Simulation summary

We ran SOGGA on a neutral P interstitial in Ba3Cu4P4 (P-3m1) (33-atom cell) and found that its density of states within about 0.4 eV of the Fermi energy is 0.324 states/eV per atom.